Computed values

When Mg2CdS3 in Cmc2_1, no. 36 is calculated with DFT-HSE06, the calculated minimum vertical gap between the valence and conduction bands is 3.70 eV.

When CsLiTe in P4/nmm, no. 129 is calculated with r²SCAN+rVV10, the average volume per atom is 34.5 Å^3/atom.

We ran DFT-r2SCAN on the (210) face of Mo3Ru in Pm-3n, no. 223 and found that its surface energy γ is 2.99 J m-2.

When Tm3TaPt12 in P4/mmm is calculated with DFT-r2SCAN, the crystal density is 19.15 g/cc, the energy relative to competing phases is -15 meV/atom and the DOS(EF) is 0.44 per eV per atom.

We ran DFT-r2SCAN on the (10-11) surface of C40 NbSi2 in P6222 and found that its surface energy γ is 1.94 J m-2.

We ran DFT-r2SCAN on RaIrO3 in Pnma and found that its crystal density is 9.99 g/cc, its energy relative to competing phases is -23 meV/atom, its atomization energy per atom is 5.20 eV atom⁻¹ and its DOS(EF) is 0.54 per eV per atom.

We ran DFT-r2SCAN on the (101) face of Pt2NiAl in P4/mmm, no. 123 and found that its work function is 4.67 eV.

When Ta14O17 in I4/mmm, no. 139 is calculated with DFT-r2SCAN, the bulk modulus K is 177 GPa.

We ran DFT-r2SCAN on Hf2OsSi2 in P4/mbm, no. 127 and found that its G-modulus is 101 GPa and its elastic modulus (E) is 259 GPa.

When the (0001) face of 1T-titanium(IV) telluride (slab: large) is calculated with DFT-r2SCAN, the ΔE_H* (r2SCAN) is 0.83 eV, the adsorption energy of OOH calculated with the r²SCAN functional is 5.00 eV and the r²SCAN adsorption energy difference ΔE_H − ΔE_OOH is -4.17 eV.

We ran DFT-r2SCAN on La3Ga5NbO14 in C2 and found that its crystal density is 5.90 g/cc, its energy relative to competing phases is 47 meV/atom and its atomization energy per atom is 5.88 eV atom⁻¹.

When Fe2RhBO6 in Pnma, no. 62 is calculated with r²SCAN+U, the magnetization M is 0.00 μB per atom.